Computed values

Q: What does r2SCAN+U give for Cu2MnO4 (space group Fddd)?
A: The magnetisation is 0.74 T and the spin polarisation at Fermi level is 100 %.

Task: estimate the r2SCAN result for CoMg₁₄Ca (space group P6̄m2).
Answer: magnetisation 0.052 T and spin polarisation at Fermi level -5 %

Task: estimate the r2SCAN+U result for U₂K₅Cl₁₂ (space group C2/m).
Answer: magnetisation 0.11 T and spin polarisation at Fermi level 100 %

Q: What does r2SCAN+rVV10 give for Ti₄CrTe₈ (space group C2/m)?
A: The magnetisation is 0.21 T and the spin polarisation at Fermi level is 86 %.

Q: What does r2SCAN+U give for Nb₂Mn₃ZnO₉ (space group P3c1)?
A: The magnetisation is 0.34 T.

Q: What does r2SCAN give for Ga₂Sc₆N (space group Fm3̄m)?
A: The magnetisation is 0.077 T and the spin polarisation at Fermi level is -4 %.

Q: What does r2SCAN give for EuB5O7F3 (space group Cmc21)?
A: The magnetisation is 0.46 T.

Task: estimate the r2SCAN+U result for WNa₃F₇ (space group Cm).
Answer: magnetisation 0.16 T

Task: estimate the r2SCAN result for Ru₃MoV₂ (space group P4/mmm).
Answer: magnetisation 0.085 T and spin polarisation at Fermi level 34 %

Q: What does r2SCAN+U give for ScMn₂Ba₃O₉ (space group P6₃/mmc)?
A: The magnetisation is 0.41 T and the spin polarisation at Fermi level is -70 %.

Task: estimate the r2SCAN+rVV10 result for Pu₃MnNa₄Se₈ (space group R3̄m).
Answer: magnetisation 0.55 T and spin polarisation at Fermi level 100 %

Task: estimate the r2SCAN+U result for PaCrAsO₆ (space group P3̄1c).
Answer: magnetisation 0.24 T and spin polarisation at Fermi level 19 %